First-principles data

Q: What does PBEsol on HSE06 geometries give for N-site Sb in gallium nitride GaN (charge +1, spin 1/2, about C1 symmetry, nucleus: Sb with 4 Ga at 2.40 to 2.48 Å, part of the defect and with the most spin)?
A: The e²qQ/h for ¹²¹Sb is -609 MHz and the local spin population from Voronoi analysis is 0.328 electrons.

Task: estimate the HSE06 result for a pair made of a substitutional Zn atom and a substitutional Sb atom in Si (charge 0, spin 1/2, about Cs symmetry, nucleus: Sb with 3 Si at 2.54 Å and 1 Zn at 2.57 Å, part of the defect, 3.91 Å from the atom with the most spin) (remark: probably depends on the cell's size).
Answer: e²qQ/h for ¹²¹Sb 298 MHz, asymmetry parameter of the electric-field-gradient (EFG) tensor 0.04, local spin population from Voronoi analysis 0.003 electrons, s contribution to the site's PAW-sphere spin magnetisation -0.001 electrons, p-projected spin magnetization within the atom's PAW sphere 0.001 electrons and atomic d spin population ρ_d (PAW sphere) 0.003 electrons